DFT results

Compound  Symmetry  Method  Remark  Energy of mixing from AgCoS2 and AgCoSe2 in the R-3m structure [meV/atom]
Ag<sub>3</sub>Co<sub>3</sub>S<sub>5</sub>Se  Cm, no. 8  DFT-LDA  doubtful: it includes the strain energy of another functional's geometry  5.588
AgCoSeS  Cm  hybrid DFT (HSE06)  doubtful: the cell and its end members may not have kept one structure  4.634